{"formula": "non-crystalline HfO2 carrying 6.7 fluorine atoms per nm² of surface", "case": "N atom (bonded to H and 2 Si, and to Hf of the surface) of intact adsorbed SiMe3(NHSiMe3), 0.84 nm⁻² coverage", "xc": "HSE06 ΔSCF on r²SCAN+rVV10 geometries", "remark": "not checked against measurements; one small patch, and a learned potential made the glass; the surface is metastable, as it has a lower form", "N 1s CLS vs. N bonded to H and 2 Si in gas-phase SiMe3(NHSiMe3) [eV]": 0.99}
{"formula": "divanadium nitride (V2N)", "sg": "P-31m, #162", "case": "dissolved Au, rich limits from the elemental reference phases or the onset of spontaneous vacancy formation, neglecting secondary compound phases", "xc": "RPBE on r²SCAN geometries", "remark": "the same calculation in r2SCAN missed its lab check; this route is in doubt", "equilibrium Ea for V-vacancy-assisted diffusion from the ground-state site, V-rich [eV]": 4.52, "activation energy for V-vacancy-mediated diffusion at equilibrium under N-rich conditions, referenced to the most stable site [eV]": 3.24}
{"formula": "hydroxylated anatase TiO2(001) at a terminal OH coverage of 4.7 nm⁻²", "case": "surface O atom (bonded to 2 Ti, and to Si of the adsorbate; 1.1 Å below the adsorbate-free surface's top heavy atom) beside intact adsorbed SiF4, 0.78 nm⁻² coverage", "xc": "HSE06 ΔSCF on r²SCAN+rVV10 geometries", "remark": "its lab check passed, but had no case like this; the real surface's full reconstruction is left out", "O 1s core-level binding energy (CLBE, from the surface's pre-adsorption vacuum level, aligned to one measured peak) [eV]": 537.00, "XPS chemical shift of O 1s from the substrate component [eV]": 1.24}
{"formula": "wurtzite beryllia", "case": "beryllium-site lanthanum (La_Be), 1×10²⁰ cm⁻³ of defects in the +1 charge state, neglecting phonon-carrier scattering", "xc": "r²SCAN + T-matrix and Boltzmann transport", "remark": "this method missed its lab check on dopants that give free carriers; the defect's scattering is probably a little low", "average phonon-defect scattering rate at 3 THz due to force-constant changes only [ns⁻¹]": 6.3, "average phonon-defect scattering rate at 4 THz due to force-constant changes only [ns⁻¹]": 31, "average phonon-defect scattering rate at 6 THz due to force-constant changes only [ns⁻¹]": 290, "average phonon-defect scattering rate at 8 THz due to force-constant changes only [ns⁻¹]": 210, "average phonon-defect scattering rate at 12 THz due to force-constant changes only [ns⁻¹]": 150, "average phonon-defect scattering rate at 16 THz due to force-constant changes only [ns⁻¹]": 170}
{"formula": "rearranged form of amorphous InGaZnO4 with OH, then modified (added HF: 0.9 per nm²)", "case": "recoil ejection of F from the surface, kick along the outward normal to the F atom, which has 1 F-Ga bond to the surface and lies 0.22 Å below the highest atom, 1.16 nm² cell at 0 K", "xc": "PBEsol on r²SCAN geometries", "remark": "not checked against measurements; a learned potential made the glass", "vertical dissociation energy for removing a neutral fluorine atom at fixed geometry [eV]": 5.82}
{"formula": "Si vacancy close to the SiO2/strained Si0.75Ge0.25(001) interface (in-plane lattice constant of Si)", "case": "distance from interface 1 into the Si0.75Ge0.25: 3.5 Å", "xc": "r2SCAN", "remark": "one site in one model; one charge is only metastable; a nearby site is lower; a lower state of another sort isn't counted; includes a wider rearrangement of the stack; the same calculation in HSE06 missed its lab check", "energy of the +1/0 transition level relative to the valence-band edge of Si0.75Ge0.25 [eV]": -0.46}
{"formula": "Ir at the coincidence interface of Mo(001) with TiN(001)", "case": "substituting on the most open Mo site, one solute atom per 0.79 nm², matched at 8:9 surface cells, rotated by 45°, TiN strained by -0.7% and -0.7%", "xc": "r2SCAN", "remark": "not checked against measurements; an idealized interface, with no sites tried inside the TiN", "E_seg vs. substitutional solute in bulk Mo (E_seg < 0: segregation favored) [eV]": 0.16}
{"formula": "wurtzite InN", "sg": "P63mc", "case": "Sr on In's site, with the pure elements as reservoirs", "xc": "r²SCAN with HSE06 band edges", "remark": "an unsure finite-size correction; not checked against measurements", "defect formation energy at mid-gap [eV]": 0.76, "ground-state defect charge for EF − EV = Eg/2 [e]": 0.00}
{"formula": "4H-silicon carbide", "case": "arsenic–chlorine complex (As_Si–Cl_C), 4H structure, net charge +2, Cs-symmetric geometry", "xc": "PBEsol at r²SCAN's lattice", "average distance between the defect Cl atom and 3 neighboring Si atoms [Å]": 2.249}
{"formula": "sp²-hybridized amorphous BN", "case": "reaction B-N + HCl → B-Cl + H-N of one molecule with one B-N bond, reaction product for a single bond of length 1.44 Å selected for low TS energy, target B bound to 3 N, departing N bound to 3 B at 106° and 112° from the bond", "xc": "r²SCAN+rVV10", "remark": "the glass is a bond-switching model", "internuclear distance r between the attacked boron and the leaving nitrogen [Å]": 2.56, "internuclear distance r between the attacked boron and the chlorine of the attacking molecule [Å]": 1.81, "distance between the Cl of the molecule and the transferred H [Å]": 2.58, "leaving N–transferred H separation [Å]": 1.02}
{"formula": "(101)-oriented α-cristobalite SiO2 with a single-silanol surface concentration of 4.9 × 10¹⁴ cm⁻²", "case": "Si atom (in C6H18ClSb2Si2; bonded to 3 C and Sb; one of 2 alike) of the adsorbed product of the step O-SbCl2* + Sb(SiMe3)3 → O-SbCl(Sb(SiMe3)2)* + SiMe3Cl (earlier: SbCl3 binds at O-H and loses Cl as HCl), 0.61 nm⁻² coverage", "xc": "PBEsol ΔSCF on r²SCAN+rVV10 geometries", "remark": "its lab check passed, but had no case like this; the product may have lower forms; less sure, as electrons probably drifted into a level that the hole pulls down", "Si 2p3/2 core-level binding energy (CLBE, from the surface's pre-adsorption vacuum level, aligned to one measured peak) [eV]": 105.51, "XPS chemical shift of Si 2p3/2 from the substrate component [eV]": -2.89}
{"formula": "In-Zn-O in the amorphous phase (In:Zn at. ratio 1:2)", "case": "O atom (neighbours Zn at 1.91 Å (which has 3 O), Zn at 2.00 Å (5 O), Zn at 2.04 Å (4 O), Zn at 2.20 Å (5 O); 2.49 Å from the defect) at an O vacancy holding one H (charge +1; as H on metal; the missing O was bonded to 4 Zn; nearest metals Zn at 1.8 Å, Zn at 1.8 Å, Zn at 2.0 Å, Zn at 2.4 Å and Zn at 3.1 Å)", "xc": "HSE06 ΔSCF on r²SCAN geometries", "remark": "not checked against measurements; a learned potential made the glass; without the cell's charged background, about 0.2 eV higher per unit of positive charge", "O 1s core-level binding energy shift relative to the O average in the defect-free film [eV]": 0.22}